{"compound": "orthorhombic Rb2MnAs2", "space_group": "Ibam, No. 72", "method": "r²SCAN", "modulus of rigidity (G) [GPa]": 6, "Young modulus [GPa]": 18}
{"compound": "hexagonal TmPt3Ga2", "space_group": "P6_3/mmc, No. 194", "method": "r²SCAN", "modulus of rigidity (G) [GPa]": 63, "Young modulus [GPa]": 168}
{"compound": "tetragonal Ba4ZrNb9O18", "space_group": "I4/mmm, No. 139", "method": "r²SCAN", "modulus of rigidity (G) [GPa]": 115, "Young modulus [GPa]": 286}
{"compound": "monoclinic Ga2Te3", "space_group": "Cc, No. 9", "method": "r²SCAN+rVV10", "modulus of rigidity (G) [GPa]": 20, "Young modulus [GPa]": 49}